DFT results

Sr6V4AsO15 [#160] by HSE → calculated largest eigenvalue gap in the neighborhood of the Fermi level 1.898 eV, largest on-site spin moment 0.391 μ_B
PtPdTe2Se2 [#7], (010) face, 19.6 Å film by GGA-PBEsol → γ_surf 0.42 J m⁻²
eulytite (bismuth orthosilicate), molybdenum dopant on a silicon site, 1 in 6 by GGA-PBEsol → substitution energy E_sub 4.89 eV
TlSe-type TlInTe2 [I4/mcm], (101) surface, 5.4 Å film by rev-vdW-DF2 → calculated energy band gap 0.91 eV; vs expt.: bulk TlInTe2 (I4/mcm): band gap 0.86 eV (indirect)